Si in Fd-3m, cleavage through a sheet of P on Si sites in the (111) plane, 7.8 P per nm² or 1 per primitive cell of the plane, neutral cell, cut between atomic planes 2.36 Å apart, with P in the crystal before cleaving by DFT-r2SCAN (remark: estimated from the stress that remains) -> elongation along the sheet normal -0.44 Å
Cu in Fm-3m, cleavage through a sheet of Ni on Cu sites in the (100) plane, 3.92 Ni per nm² or 1 per 4 primitive cells of the plane, neutral cell, cut between atomic planes 1.79 Å apart, with Ni in the crystal before cleaving by DFT-r2SCAN (remark: estimated from the stress that remains) -> elongation along the sheet normal -0.07 Å